Simulation summary

A Zn atom (bonded to 3 O; to 4 O without the defect; 1.68 Å from the defect) at an O vacancy (charge 0; the missing O was bonded to 2 In and 2 Zn; nearest metals In at 1.4 Å, Zn at 1.7 Å, In at 2.6 Å, Zn at 2.7 Å and Zn at 3.0 Å) in amorphous In-Zn oxide (In:Zn = 1:1) was studied in LAK on r2SCAN geometries (remark: such values missed their lab check; a learned potential made the glass; it may ionize in a larger cell), where its nuclear quadrupole coupling constant C_Q of ⁶⁷Zn equals 24.8 MHz. Pd at the Σ17 (410)[001] symmetric tilt grain boundary in fcc Cu (one solute atom per 0.79 nm²) was studied in DFT (r2SCAN) (remark: not checked against measurements), where its surface segregation energy from a substitutional site in bulk Cu, solute left at its as-cleaved site (negative if bound) equals -0.09 eV. A C atom (in C7H9Mn; bonded to 3 H and C) of the adsorbed product of the step O-H* + Mn(EtCp)2 → O-Mn(EtCp)* + EtCpH on silanol-terminated SiO$_{2}$ (α-cristobalite, (101) face) with 4.9 single ≡Si–OH sites per nm² (adsorbed at a surface density of 0.61 × 10¹⁴ per cm²) was studied in r2SCAN ΔSCF on r2SCAN+rVV10 geometries (remark: its lab check passed, but had no case like this; the product may have lower forms), where its C 1s BE (vs. E$_{vac}$ of the adsorbate-free surface, one-point calibration to experiment) equals 289.81 eV. the dissociation of adsorbed SiHC(CH3)(NCH3)2 into adsorbed SiC(CH3)(NCH3)2 and H on Co(0001) was studied in rev-vdW-DF2, where its transition-state Si–H bond length for the bond being broken equals 1.92 Å, its TS imaginary mode frequency with a frozen slab (absolute value) equals 481 cm^-1, its net adsorbate charge at the transition state from Bader analysis equals -0.61 e and its ZPE correction to the forward barrier equals -0.04 eV. The band of the N-H stretch of weakly hydrogen-bonded NH bonded to three Al (one mode per cell) at the reacting site before the step O-H* + HfCl4 → O-HfCl3* + HCl on AlN(10-10) with 1 ML OH atop surface Al and 1 ML H atop surface N (one per site) (cell area 0.9 nm²) was studied in DFT-PBEsol (remark: not checked against measurements; rough, from few k-points), where its IR intensity per cell summed over both in-plane directions equals 150 km/mol. Within r2SCAN+rVV10, a surface Ga atom (bonded to 3 N, and to C of the adsorbate; 0.1 Å below the adsorbate-free surface's top heavy atom) beside intact adsorbed hexafluoroacetylacetone (enol) on bare GaN(10-10) (coverage 1.01 per nm²) (remark: at best metastable, as a reacted form is lower) is found to have a minimum Ga–N bond length of 1.90 Å, a longest Ga-N bond distance of 1.97 Å and a d(Ga–C_ads) of 2.13 Å. interstitial H near the interface of SiO2 on relaxed Si0.25Ge0.75(001) (1.2 Å into the amorphous SiO2 from interface 2, bonded to 1 Ge at charge +1, bonded to 1 Si at charge -1, Fermi level at the VBM of Si0.25Ge0.75, against H2 molecules) was studied in HISS (remark: one site in one model; its rebonding leaves an atom further out short of a bond; its depth differs with its charge; not checked against measurements), where its formation energy (q = -1) equals 1.63 eV. the reaction SiH3Cl* → SiH3* + Cl* on Si-terminated MnP-type RhSi(011) (axes b < a < c) precovered with 4.4 CH2CHCH2 per nm² (surface cell area 1.58 nm²) was studied in harmonic transition-state theory on r2SCAN+rVV10//rev-vdW-DF2 (remark: the same calculation in rev-vdW-DF2 missed its lab check on clean surfaces' barriers; the layer rearranges into a higher form than its reference, and a lower one may exist; the path may rise further; only an estimate, as no saddle converged), where its log10 of the reverse rate coefficient in s⁻¹ per surface site at 300 °C, for unit coverages of the reacting species equals -2.3 and its common logarithm of the reaction probability per surface collision from the gas phase at 300 °C, layer blocking not included equals -12.2. An O atom (bonded to H and C, and to Zr of the surface; donating an H bond to O) of intact adsorbed BuOH on hydroxylated (-111) face of monoclinic-phase ZrO$_{2}$ bearing 4.5 bridging OH groups per square nanometer (adsorbed at a surface density of 0.75 × 10¹⁴ per cm²) was studied in r2SCAN+rVV10 (remark: a bond of the surface opens), where its d(O–H) equals 1.06 Å, its d(O–C) equals 1.43 Å, its adsorbate–substrate bond distance d(O–Zr) equals 2.23 Å, its hydrogen-bond distance from the donated H to the O acceptor equals 1.45 Å and its vertical offset Δz from the highest non-H atom of the pre-adsorption surface equals 0.5 Å. Interstitial Cr in Ga7AlAs8 in F-43m (an ordered alloy, in the growth that favours it most, with chemical potentials relative to the elements of -0.07 eV for Cr) was studied in r2SCAN with HSE06 band edges (remark: a lower state may be missing; not checked against measurements), where its charge-state +3 formation energy (E$_{F}$ at the VB maximum) equals 1.60 eV, its charge-state +2 formation energy (E$_{F}$ at the VB maximum) equals 1.27 eV, its charge-state +1 formation energy (E$_{F}$ at the VB maximum) equals 1.21 eV and its formation energy with the Fermi level at midgap equals 1.95 eV. Within hybrid DFT (HSE06), Lu on Hf's site next to Ti on Hf's site in monoclinic HfO2 in P21/c (charge +2, spin 3/2, about C1 symmetry, nucleus: O with 1 Ti at 2.12 Å and 2 Hf at 2.24 to 2.29 Å, with the most spin) is found to have a PAW-sphere p spin population of the atom of 0.676 electrons. Within PBE0-D3(BJ)//ωB97X-D3(BJ), the gas-phase ion-pair formation e⁻ + BH(tBu)2 → BH(tBu)⁺ (rearranged) + tBu⁻ + e⁻ (remark: not checked against measurements) is found to have a minimum energy thermochemically required for the reaction at 0 K of 9.78 eV.